Sc4TaN5 in Immm by r²SCAN -> ρph(300 K) along the best-conducting direction (r2SCAN) 30.18 uOhm cm, resistivity anisotropy ρ_max/ρ_min (r2SCAN) 3.70, electrical resistivity due to phonon scattering at 77 K, calculated with Ziman's formula and the r2SCAN functional 7.51 uOhm cm, r2SCAN phonon-limited TCR at 300 K 0.391 % per K, Drude relaxation time at 300 K (r2SCAN) 5.0 fs, intraband plasma energy at the r2SCAN level 4.59 eV
Pd2In3 in P-3m1 by r²SCAN -> ρph(300 K) along the best-conducting direction (r2SCAN) 7.74 uOhm cm, resistivity anisotropy ρ_max/ρ_min (r2SCAN) 1.53, electrical resistivity due to phonon scattering at 77 K, calculated with Ziman's formula and the r2SCAN functional 1.72 uOhm cm, r2SCAN phonon-limited TCR at 300 K 0.347 % per K, Drude relaxation time at 300 K (r2SCAN) 16.6 fs, intraband plasma energy at the r2SCAN level 5.81 eV
MgB in R-3m by r²SCAN -> ρph(300 K) along the best-conducting direction (r2SCAN) 5.02 uOhm cm
Zr8O3N4 in R-3m, rhombohedral by r²SCAN -> ρph(300 K) along the best-conducting direction (r2SCAN) 58.38 uOhm cm, resistivity anisotropy ρ_max/ρ_min (r2SCAN) 1.65, electrical resistivity due to phonon scattering at 77 K, calculated with Ziman's formula and the r2SCAN functional 9.18 uOhm cm, temperature coefficient of resistivity (TCR) due to electron-phonon scattering at 300 K 0.388 % per K, Drude relaxation time at 300 K (r2SCAN) 4.4 fs, intraband plasma energy at the r2SCAN level 4.08 eV